Ag3CuCl4 (space group I-42m, tetragonal), manganese atom occupying a copper lattice site, 1 in 4 / RS-DDH (remark: doubtful: the moment doesn't fit the electron count, so bands are partly filled on this k-mesh) / computed widest gap near the Fermi level: 1.570 eV / computed gap between filled and empty levels: 0.000 eV / net spin moment of the cell: 5.25 μB / largest spin moment on one atom: 4.503 μB
chalcopyrite CuGaTe2, indium atom occupying a copper lattice site, 1 in 8 / PBEsol (remark: doubtful) / substitution energy: 1.4 eV
D022 NbAl3 / optPBE-vdW / density of states within about 0.4 eV of the Fermi level: 0.184 states/eV per atom
Cd5HgO6 (space group C2/m, monoclinic) / rev-vdW-DF2 / formation energy: -1.0 eV/atom
kesterite-type Cu2ZnSnS4, carbon atom occupying a sulfur lattice site, 1 in 16 / DD-PBE0 / computed widest gap near the Fermi level: 0.411 eV / computed gap between filled and empty levels: 0.000 eV
NiPd5InSn (space group Amm2, orthorhombic) / MACE-MPA-0 (machine-learned potential) / bulk modulus: 135 GPa
BaNiRuGe2 (space group I-4m2, tetragonal) / PBEsol / volume: 20 Å³/atom
HfAs (space group R3m), Ta substituting for Hf (site 2 of 2), 1 in 14 / r²SCAN+SOC / density of states within about 0.4 eV of the Fermi level: 0.348 states/eV per atom
Li6AsSb (space group P-6m2, hexagonal), neutral fluorine interstitial, 24-atom cell / PBEsol / largest shift of a host atom: 1.100 Å
Cs2NbSBr5 (space group I4mm, tetragonal), neutral missing cesium atom, 36-atom cell, from the pure elements / LDA (remark: doubtful: it includes the strain energy of another functional's geometry) / formation energy: 5.3 eV
Na2TiTeO6 (space group R-3), neutral Te-on-Ti antisite, 40-atom cell / r²SCAN+rVV10 / computed widest gap near the Fermi level: 1.210 eV / computed gap between filled and empty levels: 1.210 eV
YHfNi2Al4 (space group Amm2), (010) surface, 10.1 Å film / PBEsol / density of states within about 0.2 eV of the Fermi level: 0.517 states/eV per atom